{"formula": "h-boron nitride", "sg": "P6₃/mmc", "case": "complex of a beryllium atom occupying a boron lattice site and an oxygen atom occupying a nitrogen lattice site, at the measured lattice, charge 0, atom: B with 2 N at 1.42 to 1.43 Å and 1 O at 1.44 Å, 1.4 Å from the defect", "xc": "PBEsol ΔSCF on r²SCAN geometries", "remark": "such values missed their lab check, which had only other elements", "B 1s binding energy shift with respect to the pristine bulk [eV]": 1.29}